Computed values

## B2 NiAl (space group Pm-3m)
r2SCAN results
density of electronic states g(E) within roughly 0.2 eV on either side of the Fermi level: 0.400 states/eV per atom
mean magnitude of the group velocity on the Fermi surface: 7.553 10⁵ m/s

## Ag₃Bi₂ (space group P-3m1, No. 164)
PBE results
density of electronic states g(E) within roughly 0.2 eV on either side of the Fermi level: 0.432 states/eV per atom

## PbCdTe₂ (space group R-3m, No. 166), ε_biax = +1.5% in the (0001) plane
PBEsol results
remark: doubtful
density of electronic states g(E) within roughly 0.2 eV on either side of the Fermi level: 0.117 states/eV per atom

## LiCrRu₂ (space group Fm-3m, No. 225)
PBE results
density of electronic states g(E) within roughly 0.2 eV on either side of the Fermi level: 0.823 states/eV per atom
mean magnitude of the group velocity on the Fermi surface: 3.443 10⁵ m/s
VRH shear modulus G: 74.63 GPa
aggregate Young's modulus Y (VRH): 200.2 GPa
C11: 301.3 GPa
C12: 165.3 GPa

## PdAs₂O₆ (palladium metaarsenate) (space group P-31m, No. 162)
MS2 results
density of electronic states g(E) within roughly 0.2 eV on either side of the Fermi level: 0.439 states/eV per atom

## CrAlHfN₃ (space group I4mm, No. 107)
PBE results
density of electronic states g(E) within roughly 0.2 eV on either side of the Fermi level: 0.171 states/eV per atom
spin polarization near the Fermi level: -42.70 %
highest spin moment of any atom: 2.170 μB

## GeTa2C2Sn (space group P3m1), +1% biaxial strain in the (0001) plane, other dimensions held
PBE results
density of electronic states g(E) within roughly 0.2 eV on either side of the Fermi level: 0.544 states/eV per atom
elastic strain energy: 3.128 meV per atom
average in-plane stress (tensile positive): 2.692 GPa

## Ca2CrReO6 (space group Fm-3m)
PBE results
remark: doubtful
density of electronic states g(E) within roughly 0.2 eV on either side of the Fermi level: 0.230 states/eV per atom
spin polarization near the Fermi level: -99.79 %
highest spin moment of any atom: 1.951 μB

## La₂AlAs₃ (space group P-6m2, No. 187)
PBEsol results
density of electronic states g(E) within roughly 0.2 eV on either side of the Fermi level: 0.505 states/eV per atom

## SbNiSe₃ (space group C2/m, No. 12), pressure: 4.5 GPa
r²SCAN+rVV10 results
density of electronic states g(E) within roughly 0.2 eV on either side of the Fermi level: 0.457 states/eV per atom

## TaMoN2 (space group P-6m2)
PBE results
density of electronic states g(E) within roughly 0.2 eV on either side of the Fermi level: 0.465 states/eV per atom
mean magnitude of the group velocity on the Fermi surface: 4.679 10⁵ m/s

## Ni2AgSn (space group Fm-3m), +1.2% biaxial strain in the (110) plane
PBEsol results
density of electronic states g(E) within roughly 0.2 eV on either side of the Fermi level: 0.557 states/eV per atom
mean magnitude of the group velocity on the Fermi surface: 6.247 10⁵ m/s
elastic strain energy: 2.928 meV per atom
average in-plane stress (tensile positive): 2.778 GPa